Computed values

crystal; symmetry; case; method; remark; result
orthorhombic KCu2TaSe4; Ama2; -1% isotropic strain within the (010) plane; r2SCAN; -; "total energy per atom referenced to zero strain 1.010 meV atom⁻¹; average of the two in-plane principal stresses (tension taken as positive) -0.569 GPa"
hexagonal WSSe; P-6m2; -2.4% isotropic strain within the (0001) plane; PET-MAD-S 1.6+D3(BJ) (machine-learned potential); -; atomic volume 18.6 A^3/atom
Zr2WAlN4; Cm; -; rev-vdW-DF2; doubtful: the average over energy may be far from the value at the Fermi level itself, and can even change the other way; mean density of states in a window of roughly ±0.2 eV centred on E_F 0.307 states/eV per atom
orthorhombic NbW3Si8; Cmmm; under uniaxial strain of +2% in the [010] direction, other dimensions fixed; PBEsol; -; "mean density of states in a window of roughly ±0.4 eV centred on E_F 0.245 states/eV per atom; total energy per atom referenced to zero strain 8.019 meV atom⁻¹; tension-positive uniaxial stress 9.388 GPa"
monoclinic In2Ga2SiO8; C2/m; -; PBEsol; -; hole effective mass (harmonic mean over directions) 3.734 m_0
tetragonal ZrNbO4; P-4m2; -; r2SCAN; -; "lattice parameter along the a axis 3.575 angstrom; c lattice constant 5.129 angstrom; theoretical density 6.285 g/cm3; mean nearest-neighbour (NN) spacing 2.053 angstrom; shortest bond length from Zr to its first coordination sphere 2.068 angstrom; distance from zirconium to the furthest atom in its first coordination sphere 2.068 angstrom"
trigonal TaSi3C2Ge2; P3m1; external pressure of 15 GPa; PBEsol; -; "lattice parameter along the a axis 2.968 angstrom; c lattice constant 13.58 angstrom; theoretical density 6.964 g/cm3; mean nearest-neighbour (NN) spacing 2.058 angstrom; Ta-site bond length averaged over the 10 nearest neighbours 2.822 angstrom"
trigonal LiAg2H6; P321; -; r2SCAN; -; mean density of states in a window of roughly ±0.2 eV centred on E_F 0.112 states/eV per atom